{"compound": "ordered GaP₀.₈₇₅As₀.₁₂₅", "space_group": "R3, no. 146", "system": "neutral As-on-Ga antisite (As_Ga) (site 3 of 4), calculated in a cell of 32 atoms", "method": "r2SCAN", "average outward relaxation of the first-neighbor shell around the defect [Å]": 0.029, "maximum host-atom displacement [Å]": 0.288}
{"compound": "V₅Se₄", "space_group": "I4/m, no. 87", "system": "Rh on the vanadium site (Rh_V) (12-fold site), 1 out of 15", "method": "r2SCAN-L", "remark": "doubtful: it includes the strain energy of another functional's geometry", "substitution energy E_sub [eV]": 1.05}
{"compound": "Fe₂CuCo₂Pt₄", "space_group": "C2/m, no. 12", "method": "MACE-MPA-0 (machine-learned potential)", "heat of formation [eV atom⁻¹]": -0.11}
{"compound": "Zr₂Ti₂CrN₅", "space_group": "I4mm, no. 107", "method": "PBEsol+DMFT", "remark": "not the ground state", "largest screened d-shell local moment in the paramagnetic phase [Bohr magnetons]": 2.809, "largest instantaneous d-shell moment m_inst [Bohr magnetons]": 3.125}
{"compound": "Sr4Mg5La", "space_group": "P4/mmm", "system": "(101) surface, 12.0 Å film", "method": "PBEsol", "workfunction [eV]": 2.93}
{"compound": "K₃NiO₂", "space_group": "P4₂/mnm, no. 136", "method": "r2SCAN", "lattice parameter a [Å]": 6.048, "lattice parameter c [Å]": 6.902}
{"compound": "LaScNi₂Sn₂", "space_group": "C2/m, no. 12", "system": "neutral C interstitial (Cᵢ), 24-atom host supercell, chemical potentials taken from the elemental phases", "method": "SevenNet-l3i5 (machine-learned potential)", "defect formation energy [eV]": 1.47}
{"compound": "Y8GeAs3Te3", "space_group": "R-3m", "system": "neutral C interstitial, 30-atom cell", "method": "r2SCAN", "D(E) averaged from about 0.4 eV below to about 0.4 eV above EF [states/eV per atom]": 0.311}
{"compound": "AgGeSeS₂", "space_group": "C2/m, no. 12", "system": "two-dimensional structure, 2-layer-thick film", "method": "OFR2", "workfunction [eV]": 5.44}
{"compound": "ordered Ta₀.₂₅Nb₀.₇₅AsSe", "space_group": "C2, no. 5", "method": "PET-OMat-S (machine-learned potential)", "θD from elastic constants [K]": 322.9}
{"compound": "Sr₂Ir₂Sn", "space_group": "C2/c, no. 15", "method": "HSE06", "calculated electronic band gap [eV]": 0.00}
{"compound": "LaSeS", "space_group": "Cm", "method": "PBEsol", "enthalpy of mixing ΔH_mix from the Immm end members LaSe₂ and LaS₂ [meV/atom]": 16.28}
{"compound": "SrCo₂N₂", "space_group": "I4/mcm, no. 140", "method": "r2SCAN", "heat of formation [eV atom⁻¹]": -0.36}
{"compound": "orthorhombic perovskite ScAlO₃", "method": "WC", "calculated widest band gap in the vicinity of the Fermi level [eV]": 4.647, "calculated energy separation between the highest filled and lowest empty states [eV]": 4.647}
{"compound": "CaYPd5Si2", "space_group": "P4/mmm", "system": "neutral Pd vacancy (12-fold site), 36-atom cell, from the pure elements", "method": "PBEsol", "defect formation energy [eV]": 1.84}
{"compound": "Nb2Ru3Ni3Al4", "space_group": "P1", "system": "neutral Ru-on-Ni antisite (site 2 of 3), 36-atom cell, from the pure elements", "method": "optPBE-vdW", "remark": "doubtful: it includes the strain energy of another functional's geometry", "defect formation energy [eV]": -0.26}